Calculated properties

When bulk MgO (rock-salt, Fm-3m) is measured, the band gap is 7.8 eV (approximate). The (110) surface plane of MgO (22.5 Å thick layer) was studied in GGA-PBEsol, where its calculated E<sub>g</sub>^dir equals 2.110 eV.

When bulk GeBiSbTe4 (trigonal, R-3m) is measured, the band gap is 0.2 eV. Within r2SCAN meta-GGA, a nanosheet of GeBiSbTe₄ in #160 (1-layer) is found to have a calculated E<sub>g</sub>^dir of 1.080 eV.

Within LDA+SOC, rhombohedral Sb<sub>2</sub>Se<sub>2</sub>SnTe<sub>2</sub> in No. 160 (remark: doubtful: the gap is so narrow that the bands may be crossed or inverted) is found to have a calculated E<sub>g</sub>^dir of 0.251 eV.

Within DFT-LDA, the (0001) surface plane of ilmenite MgO<sub>3</sub>Sn (18.8 Å thick layer) is found to have a calculated E<sub>g</sub>^dir of 3.068 eV.